Calculated properties

La8As4PSe3 (R-3m, no. 166), Sr substituting for La (next to 3 As and 3 Se), 1 of 16 replaced by r2SCAN+D3(BJ)-ATM+SOC -> DOS near EF (about ±0.4 eV) 0.317 states/eV per atom
W2SeTe3, neutral Te-on-Se antisite in a sheet, 36-atom cell by LDA (remark: doubtful) -> workfunction 4.68 eV
Cs2RbAlCl6 (Fm-3m), neutral Rb interstitial, 30-atom cell, from the pure elements by r2SCAN+rVV10 -> E_f 1.20 eV
Au2Al (I41/amd), (001) surface, 5.7 Å film by LDA -> DOS near EF (about ±0.2 eV) 0.421 states/eV per atom
alpha-Pt2Si, Cd substituting for Si, 1 of 8 replaced by GGA-PBEsol (remark: doubtful: the cell's symmetry or starting geometry may have kept it from a lower structure) -> energy of substitution 2.59 eV
RhNiP (P-62m, no. 189), (10-10) slab, 5.1-Å-thick slab by SevenNet-0 (machine-learned potential) -> surface formation energy 1.29 J m⁻²
L12 YPd3, neutral missing Pd atom, supercell of 32 atoms by r2SCAN+D3(BJ)-ATM -> DOS near EF (about ±0.4 eV) 0.449 states/eV per atom
BaRuIrAs2, (100) film, about 8 Å thick, with Co for the outermost Ru by GGA-PBEsol -> DOS near EF (about ±0.2 eV) 0.450 states/eV per atom, spin polarisation near the Fermi level -36.73 %, largest local magnetic moment (spin contribution) 0.670 Bohr magnetons
ordered HfAs0.5P0.5 (R3m, no. 160), neutral missing Hf atom (site 2 of 2), supercell of 52 atoms by HSE -> DOS near EF (about ±0.4 eV) 0.200 states/eV per atom
CaPd2GeSi (P4/nmm, no. 129), neutral Ge-on-Pd antisite defect (4-fold site), supercell of 40 atoms by SG4 -> DOS near EF (about ±0.4 eV) 0.438 states/eV per atom
WMo3Se6Te2 (P-6m2, no. 187), neutral missing Se atom (site 3 of 3), 36-atom cell, μi = μi(pure element) by PET-OMat-S (machine-learned potential) (remark: doubtful: it includes the strain energy of another functional's geometry) -> E_f 2.95 eV
Y8C3Se4O (R-3m), neutral Se interstitial, 32-atom cell by HSE -> DOS near EF (about ±0.4 eV) 0.140 states/eV per atom
Mg2C3 (C2/m, no. 12), (010) slab, 9.3-Å-thick slab by GGA-PBEsol -> surface formation energy 0.78 J m⁻²
CrCo5As (P4/mmm, no. 123), neutral Co-on-Cr antisite defect, 28-atom cell, μi = μi(pure element) by r²SCAN (remark: doubtful) -> E_f -0.21 eV
Sc2ZrAl6 (P6/mmm) by r²SCAN -> volume 18.1 Å³/atom
AgBi3O4Br2 (Amm2, no. 38), Ge substituting for Bi (site 2 of 3), 1 of 9 replaced by r2SCAN+rVV10 -> total spin magnetic moment of the cell 1 Bohr magnetons, largest local magnetic moment (spin contribution) 0.196 Bohr magnetons
Rh2AgZn3 (P4/mmm), (101) surface, 11.5 Å film by GGA-PBEsol -> DOS near EF (about ±0.2 eV) 0.396 states/eV per atom
MgTa2Pd9 (P4/mmm, no. 123), neutral interstitial N atom, supercell of 24 atoms by MS-PBEl -> DOS near EF (about ±0.4 eV) 0.307 states/eV per atom
VNiGa (P63/mmc, no. 194), (11-20) slab, 6.2-Å-thick slab by HSE -> DOS near EF (about ±0.2 eV) 0.466 states/eV per atom
Ba2AuTe2F2 (P-4m2, no. 115) by r2SCAN+SOC -> DOS near EF (about ±0.4 eV) 0.410 states/eV per atom
Sc4Pd2AgGa (R-3m, no. 166), neutral Ag-on-Sc antisite defect (14-fold site), 32-atom cell, μi = μi(pure element) by r²SCAN -> E_f 0.85 eV
Pb8SSe7 (Pmmm), neutral Pb vacancy (site 4 of 4), 32-atom cell, from the pure elements by r2SCAN+rVV10 (remark: doubtful) -> E_f 2.32 eV
Ti2GaC MAX phase (P63/mmc, no. 194) by LDA -> DOS near EF (about ±0.4 eV) 0.398 states/eV per atom
La6In2NO (Fm-3m, no. 225), Zn substituting for In, 1 of 8 replaced by r²SCAN -> length of lattice vector a 10.21 Å, average distance from the dopant site to its 12 nearest neighbors 3.589 Å, relative change in volume per atom -0.384 %
Mg2Cd2HgSeTe4 (C2, no. 5) by r²SCAN -> bulk modulus 41 GPa
Y5Zn (P4/mmm, no. 123), (110) slab, 7.5-Å-thick slab by GGA-PBEsol -> surface formation energy 1.08 J m⁻²
CoAg2Al2 (R3m, no. 160) by EAM (force field) -> volume 15.6 Å³/atom
Pd4Cu5 (I4/mmm) by GGA-PBEsol -> DOS near EF (about ±0.2 eV) 0.558 states/eV per atom, shear modulus (VRH average) 52.80 GPa, Hill-averaged Young's modulus 144.5 GPa, C11 268.6 GPa, C12 116.4 GPa, C13 167.0 GPa
TbNi2Ge2 (I4/mmm, no. 139) by HSE -> total magnetic moment per atom 1.23 μB/atom
Ti2Pt6Cu3Ag (Cm, no. 8) by r²SCAN -> average distance from Ag to its 12 nearest neighbors 2.761 Å, average distance from Cu to its 12 nearest neighbors 2.732 Å
TiNiCo6 (Fm-3m, no. 225) by LDA (remark: doubtful: it includes the strain energy of another functional's geometry) -> alloy formation enthalpy from the Pm-3m parent compounds TiCo3 and NiCo3 66.64 meV/atom
RbSc5Se8 (C2/m, no. 12) by r²SCAN (remark: doubtful) -> me* 0.89 m_e